{"formula": "Nb3W", "sg": "Fm-3m, No. 225", "xc": "PBE", "density of states within about 0.2 eV of the Fermi level [states/eV per atom]": 1.101, "mean Fermi velocity [10⁵ m/s]": 5.708}
{"formula": "Zr2InC MAX phase", "sg": "P63/mmc", "case": "(11-20) surface, 8.3 Å film", "xc": "LDA", "density of states within about 0.2 eV of the Fermi level [states/eV per atom]": 0.807}
{"formula": "RuPt4", "case": "(001)-oriented film, ≈14-Å-thick layer, film plane {110} in the underlying cubic frame", "xc": "PBEsol", "density of states within about 0.2 eV of the Fermi level [states/eV per atom]": 1.126}
{"formula": "monoclinic WP2", "case": "(100) slab, film thickness 3.7 Å", "xc": "rev-vdW-DF2", "remark": "doubtful", "density of states within about 0.2 eV of the Fermi level [states/eV per atom]": 0.433}
{"formula": "MoRu", "sg": "P-6m2, No. 187", "case": "(11-20) slab, film thickness 5.5 Å", "xc": "PBEsol", "density of states within about 0.2 eV of the Fermi level [states/eV per atom]": 1.145}
{"formula": "TaWSe4", "sg": "C2/m, No. 12", "case": "2D form, 2 layers thick", "xc": "rVV10", "density of states within about 0.2 eV of the Fermi level [states/eV per atom]": 0.560}
{"formula": "L12 TiZn3", "sg": "Pm-3m", "case": "(111) surface, 6.7 Å film", "xc": "PBEsol", "density of states within about 0.2 eV of the Fermi level [states/eV per atom]": 0.901}
{"formula": "NiPd", "sg": "R-3m, No. 166", "xc": "LDA", "density of states within about 0.2 eV of the Fermi level [states/eV per atom]": 1.584, "mean Fermi velocity [10⁵ m/s]": 2.986, "spin polarisation near the Fermi level [%]": -74.49, "largest spin moment on one atom [μB]": 0.816}
{"formula": "Y2In", "sg": "P6_3/mmc, No. 194", "case": "(11-20) slab, film thickness 10.6 Å", "xc": "PBEsol", "density of states within about 0.2 eV of the Fermi level [states/eV per atom]": 1.156}
{"formula": "V3B4", "sg": "Immm", "case": "(100) surface, 7.4 Å film", "xc": "PBEsol", "density of states within about 0.2 eV of the Fermi level [states/eV per atom]": 0.437}
{"formula": "RuRh", "sg": "P-6m2, No. 187", "case": "(11-20) slab, film thickness 8.1 Å", "xc": "RPBE", "density of states within about 0.2 eV of the Fermi level [states/eV per atom]": 1.672}
{"formula": "CrSi", "sg": "P2_13, No. 198", "case": "(001) slab, film thickness 9.2 Å", "xc": "PBE", "remark": "doubtful", "density of states within about 0.2 eV of the Fermi level [states/eV per atom]": 0.807, "spin polarisation near the Fermi level [%]": 14.32, "largest spin moment on one atom [μB]": 1.763}
{"formula": "MoRuNi", "sg": "C2/m, No. 12", "xc": "WC", "density of states within about 0.2 eV of the Fermi level [states/eV per atom]": 1.066}
{"formula": "alpha-NaHg", "xc": "rev-vdW-DF2", "density of states within about 0.2 eV of the Fermi level [states/eV per atom]": 0.392}
{"formula": "Cu", "sg": "Fm-3m", "xc": "PBE+D3", "density of states within about 0.2 eV of the Fermi level [states/eV per atom]": 0.287, "mean Fermi velocity [10⁵ m/s]": 11.31}
{"formula": "TiCoNi2Si2", "sg": "Pmc2_1, No. 26", "case": "(010) slab, film thickness 6.8 Å", "xc": "LDA", "density of states within about 0.2 eV of the Fermi level [states/eV per atom]": 0.828}